DFT results

amorphous ternary oxide containing gallium and zinc in a mole ratio of 1 to 2, O atom (bonded to 1 Ga and 2 Zn; 3.11 Å from the defect) at interstitial H (charge +1; as a hydroxyl; nearest metals Zn at 2.3 Å, Zn at 2.5 Å, Ga at 2.6 Å, Zn at 2.8 Å and Ga at 2.9 Å) / r²SCAN (remark: such values missed their lab check; a learned potential made the glass; includes a lasting rearrangement of the glass) / ¹⁷O quadrupolar coupling constant C_Q 5.53 MHz / electric field gradient asymmetry parameter 0.08
clean silver (111) surface, ordered monolayer of the phosphonic acid C12H11O3P (R-PO(OH)2 → RPO3H* + ½ H2, R = biphenyl-4-yl), grafting density 3.47 molecules/nm², 1 per simulation cell / rev-vdW-DF2 (remark: not checked against measurements) / average reaction energy per adsorbate (uncoated surface and gas as reference, negative = favourable) -1.58 eV / SAM formation energy per area vs the unfunctionalized surface and gas-phase precursor (favorable when negative) -5.5 eV/nm² / work function of the surface without the monolayer 4.81 eV
bare Al(111), reaction CCTBA → CO* + C11H10Co2O5* (dissociative adsorption), 1.10 nm² cell / rev-vdW-DF2//r2SCAN+rVV10 (remark: not checked against measurements; a more strongly bound state lies off this path) / adsorption energy of the reactant before it reacts (negative values mean binding) -0.55 eV
amorphous In-Ga-Zn oxide (In:Ga:Zn = 5:1:6), In atom (bonded to 5 O; 2.46 Å from the defect) at interstitial H (charge +1; as a hydroxyl; nearest metals Zn at 2.2 Å, In at 2.5 Å, Zn at 2.5 Å, In at 2.5 Å and In at 2.6 Å) / r²SCAN (remark: not checked against measurements; a learned potential made the glass; without the cell's charged background, about 0.2 eV higher per unit of positive charge; with the core hole its sign may differ) / initial-state contribution to the In 1s binding energy shift from the average over In atoms in the defect-free film -0.05 eV / initial-state In 1s core-level shift (CLS) from the same atom's binding energy in the pristine structure -0.01 eV
amorphous InGaZnO_x (In/Ga/Zn molar ratio 2/3/1), O atom (neighbours Ga at 1.85 Å (which has 4 O), In at 2.09 Å (5 O), In at 2.21 Å (5 O); 2.16 Å from the defect) at an O vacancy (charge +1; the missing O was bonded to 1 In and 2 Ga; nearest metals Ga at 1.8 Å, In at 2.0 Å, Ga at 2.2 Å, Zn at 3.0 Å and In at 3.2 Å) / r²SCAN (remark: not checked against measurements; a learned potential made the glass; this form is never the stable one in HSE06) / A_iso(¹⁷O) -54.1 MHz / ¹⁷O hyperfine principal value (smallest in magnitude) -42.1 MHz / principal ¹⁷O hyperfine coupling constant of intermediate magnitude -42.3 MHz / largest-magnitude principal component of the oxygen-17 hyperfine interaction -77.9 MHz
shorted metal-ferroelectric-metal structure of Pca2_1 Hf0.5Zr0.5O2(001) with O-terminated IrO2(100) as top and bottom electrodes, 8 cation planes thick, ordered alloy, rutile IrO2 strained to fit the film, abrupt single-domain model, polarization counted from cubic fluorite, with 1 O removed for each outermost cation at its top interface, polarized toward the top interface / RPBE on r2SCAN+rVV10 geometries (remark: the same calculation in HSE06 missed its lab check; some inner layers became tetragonal or distorted; an electrode reconstructed) / conduction-band offset from the electrode Fermi level (P away from the interface) 3.21 eV / electron barrier height for polarization directed toward the interface 1.46 eV / hole barrier height for polarization directed away from the interface 0.94 eV / depth of the valence-band maximum below the electrode Fermi level (P toward the interface) 2.70 eV
Nb_4 cluster on monolayer WSe2, most stable configuration found, no reaction with the surface / r2SCAN+rVV10 (remark: this method missed its lab check; the intact adatom is only metastable) / binding energy per atom relative to isolated adatoms (positive = bound) 2.06 eV / E_(N−1) + E1 − EN (adsorbed clusters and isolated adatom) 3.08 eV
wurtzite GaN in P63mc, Fe on Ga's site next to Sn on Ga's site, charge +1, spin 5/2, about Cs symmetry, nucleus: Ga with 4 N at 1.92 to 1.97 Å, 3.23 Å from the atom with the most spin, mean of 2 alike / r2SCAN on HSE06 geometries (remark: the sign means little, as η is near 1) / ⁶⁹Ga nuclear quadrupole coupling eQV_zz/h 9.49 MHz
Al(CH3)2Cl* on Al/Sc-terminated Al3Sc(111) precovered with 5.2 I*/nm², 1.16 nm² surface supercell / RPBE//rev-vdW-DF2 (remark: the same calculation in rev-vdW-DF2 missed its lab check on clean surfaces; the layer rearranges into a higher form than its reference, and a lower one may exist) / Ead (negative = bound) 0.11 eV
cubic Y2O3 in Ia-3, no. 206, Sb_Y, charge +1, spin 1/2, on the Y site with 6 O at a mean 2.28 Å, about C3 symmetry, nucleus: Y with 6 O at 2.24 to 2.36 Å, 3.52 Å from the atom with the most spin, mean of 3 alike / PBEsol on HSE06 geometries (remark: this charge is never the stable one) / net spin within the atom's Voronoi cell 0.007 electrons
ordered Hf0.5Zr0.5O2 in Pc, no. 7, H_i-Y_Zr complex, ordered phase of the alloy, minimum-energy defect configuration at each q / HSE06 (remark: not checked against measurements) / ΔEf (q = -2, EF = E_VBM) at a hydrostatic volume change ΔV/V0 = -1.5% 190 meV / ΔEf (q = -2, EF = E_VBM) at a hydrostatic volume change ΔV/V0 = +1.5% -173 meV / ΔE_form (-2% biaxial strain, (001) plane, q = -2, EF at VBM) 129 meV / ΔE_form (+2% biaxial strain, (001) plane, q = -2, EF at VBM) -136 meV / strain-induced shift in formation energy for charge state q = -2 with EF at the valence band maximum, uniaxial stress along [100], ε = -1% -29 meV / strain-induced shift in formation energy for charge state q = -2 with EF at the valence band maximum, uniaxial stress along [100], ε = +1% 27 meV
amorphous In-Ga-Zn oxide (In:Ga:Zn = 4:2:3), H on metal at interstitial H (charge -1) / HSE06 on r2SCAN geometries (remark: such values missed their lab check, which had only other elements; a learned potential made the glass; some sites include a lasting rearrangement of the glass; most sites probably have a lower form) / mean magnitude of the ²H quadrupolar coupling constant C_Q over 24 sites 0.058 MHz / min. absolute ²H QCC (C_Q, 24 sites) 0.034 MHz / magnitude of the ²H NQCC C_Q, highest of 24 sites 0.077 MHz / 1σ spread in the magnitude of C_Q(²H) across 24 sites 0.012 MHz / average absolute quadrupolar coupling constant C_Q of H-2, 6 sites bonded to 1 In and 1 Zn 0.066 MHz
zincblende ZnS in F-43m, no. 216, Cr_Zn, ground-state structure at each charge state q / HSE06 (remark: not checked against measurements) / (0/-) level relative to the valence band maximum 2.70 eV / linear pressure coefficient of ε(0/-1) − E_VBM -2 meV/GPa / pressure dependence of the (0/-1) level depth below EC, d(EC − ET)/dP 65 meV/GPa; vs experimental value: ZnS (phase not stated): defect level above the valence band 2.78 eV (for Cr, single acceptor (0/-), optical value)
amorphous InGaZnO_x (In/Ga/Zn molar ratio 2/1/3), O atom (bonded to 1 Ga and 2 Zn at 1.81 to 1.98 Å), pristine structure from quench run 7 / r2SCAN with semicore states (remark: such values missed their lab check; a learned potential made the glass) / ¹⁷O quadrupolar coupling constant C_Q 3.24 MHz
amorphous ternary oxide containing gallium and zinc in a mole ratio of 5 to 1, O atom (bonded to 3 Ga; 3.74 Å from the defect) at interstitial H (charge -1; as a hydroxyl; nearest metals Ga at 2.3 Å, Ga at 2.4 Å, Ga at 2.4 Å, Zn at 2.7 Å and Ga at 3.1 Å) / r²SCAN (remark: not checked against measurements; a learned potential made the glass; metals trap two of the electrons; includes a lasting rearrangement of the glass; without the cell's charged background, about 0.2 eV higher per unit of positive charge; with the core hole its sign may differ) / initial-state contribution to the O 1s binding energy shift from the average over O atoms in the defect-free film 0.41 eV / initial-state O 1s core-level shift (CLS) from the same atom's binding energy in the pristine structure -0.06 eV
hydroxylated α-cristobalite SiO2(101) (4.9 OH/nm², single silanols), etch step (*O)2GeF2 + HF(g) + H2O(g) → (*O)GeF3 + *OH + H2O(g) (HF breaking the Ge-O back bond, with H2O as the proton's relay; once the site has reacted with 1 HF; Ge in place of the reacting Si atom), 1.63 nm² supercell / RPBE//r2SCAN+rVV10 (remark: not checked against measurements; other bonds change too) / reaction energy E_rxn (separated reactants to separated products, best of the sites sampled) 0.08 eV
bare Co(0001) surface, C atom (bonded to H, O and C, and to Co of the surface) of intact adsorbed butanal, adsorbate coverage of 1.19 per nm² / PBEsol ΔSCF on r2SCAN+rVV10 geometries (remark: its lab check passed, but had no case like this) / C 1s binding energy (referenced to the Fermi level, calibrated to one measured line) 284.90 eV
gas-phase protolysis ScCp2Cl + HI → ScCpClI + CpH / ωB97M-V//ωB97X-D3(BJ) / transmission coefficient κ (Eckart tunneling, highest TS, 100 °C) 1.4 / transmission coefficient κ (Eckart tunneling, highest TS, 200 °C) 1.3 / transmission coefficient κ (Eckart tunneling, highest TS, 300 °C) 1.2 / transmission coefficient κ (Eckart tunneling, highest TS, 400 °C) 1.1
TaC in Fm-3m, no. 225, interstitial vanadium diffusion / r²SCAN / QTAIM (Bader) net atomic charge of V at the saddle point 0.93 e / magnetic moment of V at the transition state 0 μB / relaxation volume at the saddle point 20.0 Å3 / d_min(V-C) at the TS 1.88 Å / d_min(V-Ta) at the TS 2.07 Å
reaction Pt(CH3)2(CO)2(g) + Si2H6(g) → Pt(SiH3)(CH3)(CO)2(g) + SiH3CH3(g) / PW6B95-D3(BJ)//ωB97X-D3(BJ) (remark: not checked against measurements; a far lower saddle may exist) / enthalpy of the singlet transition state for step 1 of 2 relative to the separated reactants at 298 K 81.9 kJ/mol
reaction MoO2(acac)2* → MoO2(acac)* + acac* on Mo(321) precovered with 5.4 CO per nm², 1.67 nm² cell, acac: acetylacetonate / optB88-vdW//rev-vdW-DF2 (remark: the same calculation in rev-vdW-DF2 missed its lab check on clean surfaces' barriers; the surface itself rearranges; the layer rearranges into a higher form than its reference, and a lower one may exist; DFT didn't follow the whole path) / transition-state energy relative to the adsorbed reactant 0.74 eV / TS energy vs. gas-phase reactant -4.30 eV
aqueous cleavage of the Ge-Si bond of GeH2-Si on an edge of a ten-atom cage cut from silicon and capped with H, as on a (100) face, with Si elsewhere (a cluster model of SiGe) by OH⁻, with 3 extra water molecules treated explicitly, 1 mol L⁻¹ etchant, direct pathway involving no adduct / PBE0-D3(BJ)/SMD//B3LYP-D4 (remark: this method missed its lab check; ωB97M-V's barriers for Ge and SiGe are far above those from measured etch rates) / maximum Gibbs energy rise from the reactants or any minimum to a later transition state at 25 °C 114.0 kJ/mol / log10 of the reaction rate per bond in 1/s from the Eyring equation at 25 °C with 1 M etchant -7.2
Ti(CH3)Cl3(a) → Ti(CH2)Cl3(a) + H(a) on Si-terminated C54-TiSi2(111) with 8.8 atoms/nm² of predeposited Si, 1.36 nm² surface supercell / optB88-vdW//rev-vdW-DF2 (remark: the same calculation in rev-vdW-DF2 missed its lab check on clean surfaces' barriers; only an estimate, as no saddle converged) / transition-state energy relative to the adsorbed reactant 0.94 eV / TS energy vs. gas-phase reactant 0.33 eV
the reaction SiBrCl* → SiCl* + Br* on Sc/Si-terminated ScSi(010) (axes c < a < b) / harmonic transition-state theory on rev-vdW-DF2 (remark: this method missed its lab check on barriers; the saddle is mainly another motion than the bond's breaking) / 200 °C forward rate constant, log10(k/s⁻¹) 12.1 / 300 °C forward rate constant, log10(k/s⁻¹) 12.1 / 400 °C forward rate constant, log10(k/s⁻¹) 12.2